compound & symmetry & functional & thermal expansion along c at 300 K by a learned potential [10⁻⁶/K] \\
\hline
ordered Mg0.5Zn0.5Ir & Fm-3m & a learned potential, quasi-harmonic to first order, on a structure that the potential relaxed and DFT didn't & 10.9 \\
TcY2Lu & Pnma & a learned potential, quasi-harmonic to first order, on a structure that the potential relaxed and DFT didn't & -3.0 \\
Ca4NiO6 & R-3c & a learned potential, quasi-harmonic to first order, on a structure that the potential relaxed and DFT didn't & 9.2 \\
AgCaSb & F-43m & a learned potential, quasi-harmonic to first order, on a structure that the potential relaxed and DFT didn't & 16.9 \\